HISS run on substitutional nitrogen impurity (N_O) in amorphous InGaZnO₄, on O site, pre-defect bond distances 1.91 Å to Zn and 2.16/2.16/2.29 Å to In (remark: a learned potential made the glass; not checked against measurements, and a related check on crystals missed; one site in one model) finished: ΔE_rxn of O vacancy filling (½N₂ reference, charge 0 → -1, EF = EC, negative when favored) = -0.39 eV, ΔE_rxn of O vacancy filling (½N₂ reference, charge +2 → -1, EF = EC, negative when favored) = -1.95 eV